First-principles data

Q: What does PBEsol give for RuNi3Rh3Al [R3m]?
A: The formation energy is -0.08 eV per atom.

Q: What does r2SCAN give for TaIr8 [I4/mmm]?
A: The formation energy is -0.27 eV per atom.

Task: estimate the PET-OMAD-S (machine-learned potential) result for BaGa2Se2Te2 [Cccm].
Answer: formation energy -0.90 eV per atom

Task: estimate the PET-MAD-S 1.6 (machine-learned potential) result for Ti10Zn8GaGe [I4/mmm].
Answer: formation energy -0.30 eV per atom

Q: What does MS2 give for ordered Zr0.5Ti0.5FeIrGa [I222] (remark: doubtful: it includes the strain energy of another functional's geometry)?
A: The formation energy is -0.58 eV per atom.

Q: What does PET-OMat-S (machine-learned potential) give for LiCu4In [F-43m]?
A: The formation energy is -0.09 eV per atom.

Task: estimate the PBEsol result for PbGeIn2F10 [C2].
Answer: formation energy -2.34 eV per atom

Task: estimate the PBEsol result for AgIn5 [Cmmm].
Answer: formation energy 0.03 eV per atom

Q: What does r2SCAN give for IrAgPtNiAl4 [Pmmm] (remark: doubtful: it includes the strain energy of another functional's geometry)?
A: The formation energy is -0.64 eV per atom.

Q: What does MACE-MPA-0 (machine-learned potential) give for Co2NiAl4 [R-3m]?
A: The formation energy is -0.54 eV per atom.

Q: What does SG4 give for Li4Cu5 [I4/mmm]?
A: The formation energy is 0.03 eV per atom.

Q: What does LDA give for AsS2 [C2/m]?
A: The formation energy is -0.19 eV per atom.